Computed values

Q: What does LAK on r2SCAN geometries give for an In atom (bonded to 6 O at 2.09 to 2.37 Å) in amorphous indium gallium zinc oxide with an atomic ratio of In:Ga:Zn = 2:3:1 (defect-free quenched configuration #1) (remark: such values missed their lab check, which had only other elements; a learned potential made the glass)?
A: The ¹¹⁵In quadrupolar coupling constant C_Q is 200 MHz.

Q: What does rev-vdW-DF2//r2SCAN+rVV10 give for the reaction HfCl2* + F* + SiCl4(g) → HfCl3* + SiFCl3(g) at a top Hf atom (originally bonded to 6 F) on amorphous HfF$_4$ (A = 1.39 nm² per surface cell) (remark: not checked against measurements; a state may be metastable; one site of one small amorphous model)?
A: The reaction energy for uptake of the ligand is -0.07 eV.

Task: estimate the PBEsol (partly with r2SCAN force constants) + T-matrix and Boltzmann transport result for a substitutional oxygen impurity at the carbon site (O$_\text{C}$) in 3C-SiC (F-43m) (charge state +2, free-carrier scattering neglected, defect concentration 1 × 10²⁰ cm⁻³, T = 300 K, RTA) (remark: the same calculation in r2SCAN missed its lab check on dopants that give free carriers; the defect's scattering is probably a little low; may not be converged in the phonon mesh).
Answer: frequency below which phonons carry 50% of the heat 3.6 THz and phonon mean free path at 50% cumulative thermal conductivity 940 nm

Q: What does r2SCAN+rVV10 give for the band of the symmetric Si-H stretch of SiH2 bonded to C and Si (one mode per cell) at the reacting site before the step SiH2CH3* → SiH* + CH4(g) (at two bonded surface atoms (Si-SiH2CH3 and Si-H)) on otherwise H-covered Si(110) (1.3 nm² cell)?
A: The harmonic frequency is 2199 cm^-1, the anharmonic wavenumber ν̃_anh (Morse approximation) is 2121 cm^-1 and the harmonic frequency ω of the deuterated analog (D for H) is 1573 cm^-1.

Q: What does B2GP-PLYP-D3(BJ)//ωB97X-D3(BJ) give for the loss of Br⁻ from LuBr$_3$ on gas-phase electron attachment to leave neutral LuBr$_2$ (remark: not checked against measurements)?
A: The minimum energy thermochemically required for the reaction at 0 K is 1.30 eV.

Task: estimate the PBEsol result for La-substituted SrTiO$_3$ perovskite (2 La replacing Sr, 1 Sr vacancy, 8-f.u. cell) (lowest arrangement found, stress-free, space group P-4m2, pseudocubic axes a ≤ b ≤ c, single domain at 0 K and fixed strain) (remark: the same calculation in r2SCAN+rVV10 missed its lab check; a very soft mode makes the permittivity uncertain along one axis; functionals disagree over twofold along one direction; omits the quantum motion that keeps real SrTiO3 non-polar).
Answer: average static dielectric constant 870, static dielectric tensor component ε$_{aa}$ 800, static dielectric constant along b 800 and static permittivity ε$_c$ 1000

Task: estimate the ωB97M-V//ωB97X-D3(BJ) result for the vapor-phase ligand metathesis of MoOF$_4$ with AlI$_3$ giving MoOF$_3$I and AlFI$_2$ (remark: not checked against measurements).
Answer: ΔH of reaction at 298 K -5.4 kJ mol⁻¹, Gibbs free energy of reaction at 100 °C and 1 bar -15.1 kJ mol⁻¹, Gibbs free energy of reaction at 200 °C and 1 bar -18.0 kJ mol⁻¹, Gibbs free energy of reaction at 300 °C and 1 bar -21.0 kJ mol⁻¹ and Gibbs free energy of reaction at 400 °C and 1 bar -24.0 kJ mol⁻¹

Task: estimate the ωB97M-V/SMD//B3LYP-D4 result for the first intermediate in the aqueous cleavage of the Si-O bond of Si(OSiH3)(OH)2-OSiH3 (a cluster model of SiO2) by HF2⁻ with NH4⁺ (3 further explicit waters, etchant at 1 mol/L, its parts already together, associative path; at this point: adduct).
Answer: Si–O(leaving group) Wiberg bond index 0.67, IAO partial charge of the central Si 1.89 e, intrinsic atomic orbital (IAO) charge of the departing oxygen -1.02 e and bond order (Wiberg) of the new Si–F linkage 0.43

Task: estimate the r2SCAN result for an In atom (neighbours O at 2.09, 2.10, 2.18, 2.18 and 2.21 Å; nearest metal Zn at 3.26 Å; 4.86 Å from the defect) at an O vacancy (charge +1; the missing O was bonded to 2 In and 1 Ga; nearest metals In at 2.1 Å, In at 2.2 Å, Ga at 3.0 Å, In at 3.2 Å and Ga at 3.5 Å) in amorphous InGaZnO$_4$ (remark: not checked against measurements; a learned potential made the glass; it may ionize in a larger cell; this method's Ga and In couplings were 30 to 70% too small in two measured radicals; the isotropic part lacks core polarization; this form is never the stable one in HSE06).
Answer: isotropic hyperfine constant A$_{iso}$ of ¹¹⁵In 259 MHz, ¹¹⁵In hyperfine coupling tensor principal component (smallest in magnitude) 253 MHz, principal hyperfine parameter A$_{ii}$ of ¹¹⁵In (second largest in magnitude) 254 MHz and largest-magnitude principal value of the ¹¹⁵In hyperfine tensor 269 MHz

Q: What does HSE06 on r2SCAN geometries (VASP) give for Tl_Al at the (111) intrinsic stacking fault in AlN (F-43m) (charge state 0) (remark: not checked against measurements)?
A: The ΔE$_{seg}$ (site adjacent to the fault plane, nearest position, negative = segregation favored) is 0.261 eV and the segregation energy at the lowest-energy site near the fault (negative = bound) is -0.004 eV.

Task: estimate the ωB97M-V//ωB97X-D3(BJ) result for gaseous NiCl(thf) (name: chloro(tetrahydrofuran)nickel) (remark: not checked against measurements; a ground state's spin is unsure).
Answer: adiabatic electron affinity (anion is a weakly bound complex of fragments) 0.24 eV

Task: estimate the binary-encounter-Bethe (BEB) theory on Hartree-Fock orbitals with an ωB97M-V threshold result for gaseous BCl2I (name: dichloroiodoborane) (remark: not checked against measurements).
Answer: electron-impact ionisation rate coefficient for Maxwellian electrons at kT = 2 eV 3.6e-16 m³/s, electron-impact ionisation rate coefficient for Maxwellian electrons at kT = 3 eV 2.9e-15 m³/s, electron-impact ionisation rate coefficient for Maxwellian electrons at kT = 5 eV 1.9e-14 m³/s and electron-impact ionisation rate coefficient for Maxwellian electrons at kT = 10 eV 9.4e-14 m³/s

Q: What does HSE06 on r2SCAN geometries give for an In atom (bonded to 5 O; to 6 O without the defect; 2.44 Å from the defect) at an O vacancy (charge +2; the missing O was bonded to 3 In and 1 Zn; nearest metals In at 2.4 Å, In at 2.4 Å, In at 2.5 Å, Zn at 2.5 Å and Zn at 3.2 Å) in amorphous indium gallium zinc oxide with an atomic ratio of In:Ga:Zn = 4:1:1 (remark: such values missed their lab check, which had only other elements; a learned potential made the glass)?
A: The ¹¹⁵In quadrupolar coupling constant C_Q is -109 MHz.

Q: What does r2SCAN ΔSCF give for a substitutional zirconium impurity at the tin site (Zr$_\text{Sn}$) in rutile SnO$_2$ (P4$_2$/mnm) (charge 0, atom: Sn with 6 O at 2.05 to 2.07 Å, 3.7 Å from the defect) (remark: such values missed their lab check, which had only other elements)?
A: The Sn 3d core-level shift relative to the perfect crystal is -0.01 eV, the initial-state term of ΔE$_B$(Sn 3d) (defective minus perfect crystal) is -0.01 eV and the final-state relaxation contribution to the Sn 3d BE shift from the perfect-lattice value is 0.00 eV.

Task: estimate the r2SCAN on r2SCAN+rVV10 geometries result for an unsupported 8-cation-layer (011) slab cleaved from ferroelectric o-Hf$_{0.5}$Zr$_{0.5}$O$_2$ (Pca21) (polar axis c, Hf and Zr in alternate planes, with 1 × (O replaced by N on the positive face and H⁺ added on the negative face) per 37 Å² cell) (remark: not checked against measurements; sensitive to the arrangement of H).
Answer: vacuum-level shift on going from the negatively to the positively polarised face 0.26 eV

Q: What does ωB97X-D3(BJ) give for gaseous Al(nPr)Cl⁻ (singlet, anion of: chloro(propyl)aluminium)?
A: The zero-point vibrational energy (ZPVE) is 2.543 eV.

Task: estimate the ωB97M-V//r2SCAN+rVV10 result for the reaction Ti* + NbCl5(g) → [1 Nb in Ti's place, with 1 Cl adsorbed]* + TiCl4(g) at a top Ti atom (originally bonded to 5 O) on uncovered (110) surface of TiO$_2$ in the rutile structure (A = 1.15 nm² per surface cell) (remark: not checked against measurements; sensitive to the slab's thickness).
Answer: ΔE of the conversion reaction -0.93 eV

Task: estimate the r2SCAN+rVV10 result for HCHO adsorbate on a fluorinated m-HfO$_2$(-111) slab, 18.3 F atoms/nm² (undissociated, 0.76 molecules/nm²) (remark: the surface is metastable, as it has a lower form; a bond of the surface opens).
Answer: shortest O(adsorbate)-Hf(surface) bond length 2.29 Å, largest change in C-O bond length on adsorption 0.018 Å and largest change in C-H bond length on adsorption -0.013 Å

Task: estimate the RPBE//rev-vdW-DF2 result for SiH$_2$Cl$_2$(ads) on NiSi(111) with Ni/Si termination (remark: the same calculation in rev-vdW-DF2 missed its lab check).
Answer: binding energy to the surface (negative if bound) 0.21 eV and formation energy (gas-phase references: HCl, SiH$_4$, H$_2$) -1.22 eV

Q: What does optB88-vdW//rev-vdW-DF2 give for Ru2Al3 (I4/mmm)?
A: The heat of formation is -0.69 eV per atom.

Q: What does PBEsol give for N at the Mo(110)/TiN(001) coincidence interface (0.84 nm² of interface per solute atom, surface cell ratio 12:10, relative rotation 26.2°, residual TiN strain -1.9% / -4.1%) (remark: the same calculation in r2SCAN missed its lab check; an idealized interface, with no sites tried inside the TiN; the fracture surfaces are metastable)?
A: The Rice-Wang ΔW$_{sep}$ per solute, solute retained on the cleaved TiN surface (< 0 embrittling) is 3.03 eV.

Task: estimate the RPBE//rev-vdW-DF2 result for atomic Cl adsorbed on Si-terminated NiSi2(111) precovered with 3.3 (EtCp) per nm² (lateral cell area: 1.54 nm²) (remark: the same calculation in rev-vdW-DF2 missed its lab check on clean surfaces; the layer rearranges into a lower form than its reference; the search may have missed a lower arrangement of the layer).
Answer: binding energy to the surface (negative if bound) -2.54 eV

Task: estimate the B3LYP-D4/C-PCM with no outer waters result for aqueous [TiOCl(H2O)4]⁺ (distorted octahedral, singlet).
Answer: oxygen–hydrogen bond length for the most positive hydrogen 0.972 Å, ZPE 269.9 kJ mol⁻¹ and titanium coordination number (CN) 6

Q: What does r2SCAN+rVV10 give for Sc/F co-doped o-Hf$_{0.5}$Zr$_{0.5}$O$_2$ (nonpolar Pbcn, Sc on 6.25% of cation sites, F on 3.12% of anion sites) (σ = 0, single SQS configuration, Hf$_{15}$Zr$_{15}$Sc$_2$O$_{62}$F$_2$) (remark: not checked against measurements)?
A: The total energy relative to the ferroelectric orthorhombic phase (Pca21) is 95.1 meV per formula unit.